DFT results

## ordered Hf0.5Zr0.5O2 (space group #7), Sr substitutional on Hf, net spin 1 μB at charge -1 and 0 μB at charge -2
DD-r2SCAN results
remark: one charge is never the lowest (negative U)
(-/2-) defect level above the top of the valence band: 1.40 eV
(-/2-) defect level below the bottom of the conduction band: 4.93 eV

## 4H-SiC (space group P63mc), C on Si's site next to Mg on Si's site, in its lowest form at each charge
HSE06 results
remark: not checked against measurements
(-/2-) defect level above the top of the valence band: 1.56 eV
pressure coefficient of the (-1/-2) charge transition level with respect to the valence band edge: 2 meV/GPa
shift per unit pressure of the (-1/-2) trap depth measured from the conduction band edge, EC − ET: 0 meV/GPa

## monoclinic HfO2 (space group P21/c), Si on Hf's site next to Si on Hf's site, net spin 1 μB at charge -1 and 0 μB at charge -2
r2SCAN results
remark: one charge is never the lowest (negative U); this method missed its lab check
(-/2-) defect level above the top of the valence band: 4.05 eV
(-/2-) defect level below the bottom of the conduction band: 0.53 eV